Computed values

Q: What does PBEsol+DMFT give for La2NiAg (P4/mmm)?
A: The largest paramagnetic-state d-shell local moment at long times is 0.104 μB, the max. instantaneous d moment is 1.036 μB and the quasi-particle mass in units of the bare band mass is 1.121.

Task: estimate the PBEsol+DMFT result for orthorhombic CoPt2Cu (Pmmm, No. 47).
Answer: largest paramagnetic-state d-shell local moment at long times 1.423 μB, max. instantaneous d moment 1.824 μB and quasi-particle mass in units of the bare band mass 2.578

Task: estimate the PBEsol+DMFT result for orthorhombic TiMo2Co (Imm2, No. 44).
Answer: largest paramagnetic-state d-shell local moment at long times 0.684 μB, max. instantaneous d moment 1.774 μB and quasi-particle mass in units of the bare band mass 1.725

Task: estimate the PBEsol+DMFT result for HfTiSe2Te2 (P3m1) (-1% biaxial strain in the (0001) plane).
Answer: largest paramagnetic-state d-shell local moment at long times 0.107 μB, max. instantaneous d moment 1.506 μB and quasi-particle mass in units of the bare band mass 1.109